Simulation summary

cubic BaTe(100) deposited on orthorhombic perovskite BaTiO3(100) by r²SCAN+rVV10 → work of separation 0.645 J/m², shortest distance across 2.66 Å, interface dipole -0.222 eV
WSe2/MoS2 bilayer by r²SCAN+rVV10 with HSE06 band edges (remark: this method failed a lab check: barrier for holes) → hole barrier from the lower sheet into the upper -0.993 eV
tetragonal V8N(100) deposited on rhombohedral KNdTe2(10-11) by r²SCAN+rVV10 → shortest distance across 2.68 Å, interface dipole 1.87 eV
tetragonal Sr2TiO4(001)/orthorhombic SiS2(010) heterointerface by r²SCAN+rVV10 with HSE06 band edges → valence offset (film less substrate) 2.14 eV, conduction offset (film less substrate) 1.80 eV
tetragonal InGaSb2(100) [zincblende (110)] with a Fe2P-type Pd2Si(10-10) overlayer by r²SCAN+rVV10 with HSE06 band edges (remark: this method failed a lab check: a barrier's change between two metals on one substrate) → electron barrier -0.108 eV, hole barrier 0.221 eV
Ru(0001) on top of Sc2Si2O7(111) by r²SCAN+rVV10 → spacing 2.05 Å
a-CaZrO3 in contact with GaN by r²SCAN with hybrid band edges (remark: a learned potential made the glass) → hole barrier 1.03 eV
cubic GeTe(100)/cubic GaAs(110) heterointerface by r²SCAN+rVV10 with HSE06 band edges → valence offset (film less substrate) 0.0458 eV, conduction offset (film less substrate) -0.979 eV
β-quartz GeO2 (space group P6222) by r2SCAN meta-GGA → strain at the best match to Si(111) that keeps its symmetry 17.2 %, strain at the best simple match to Si(111) that keeps its symmetry 24.2 %, strain at the best simple match to Si(111) 17.2 %
CaZrO3–Sr0.5Ca0.5Hf0.25Ti0.75O3 heterointerface, (001) orientation, at the in-plane lattice constant of CaZrO3 by a dielectric-dependent hybrid+SOC (remark: this method failed a lab check: barrier for electrons) → electron barrier from the first layer into the second -1.89 eV
cubic RuS2(100)/cubic KMgF3(100) heterointerface by r²SCAN+rVV10 with HSE06 band edges → valence offset (film less substrate) 3.04 eV, conduction offset (film less substrate) -5.00 eV
cubic LuS(100) deposited on tetragonal MoSi2(110) by r²SCAN+rVV10 → work of separation 2.13 J/m², shortest distance across 2.67 Å, contact potential -1.81 eV
PbZrxSn1−xO3 (x = 0.25)–BaSnO3 heterointerface, (001) orientation, at the in-plane lattice constant of PbZr0.25Sn0.75O3 by a dielectric-dependent hybrid+SOC → hole barrier from the first layer into the second 1.07 eV, calculated first layer's gap 3.79 eV, calculated second layer's gap 3.26 eV
cubic Ca3SnO(110)/cubic InAs(110) heterointerface by r²SCAN+rVV10 with HSE06 band edges → valence offset (film less substrate) 1.14 eV, conduction offset (film less substrate) 1.09 eV
tetragonal TlInSe2(100)/cubic ZnSe(111)A heterointerface by r²SCAN+rVV10 with HSE06 band edges → valence offset (film less substrate) 1.22 eV, conduction offset (film less substrate) -0.177 eV
LaOI on PbFI by r²SCAN+rVV10 with HSE06 band edges (remark: this method failed a lab check: barrier for holes) → hole barrier from the lower sheet into the upper 0.0193 eV